| Crystal | System | Functional | Remark | Reaction energy from the separated reactants to the adsorbed products [eV] |
|---|---|---|---|---|
| non-crystalline Al2O3 with 7.2 surface OH groups per square nanometer | reaction O-H* + IiPr → O* and (IiPr·H)* (IiPr = 1,3-diisopropylimidazol-2-ylidene), simulation cell cross-section 2.22 nm² | ωB97M-V//r2SCAN+rVV10 | not checked against measurements; one patch of a glass that a learned potential made; the path is probably at a poor site; the slab has a lower form | -1.88 |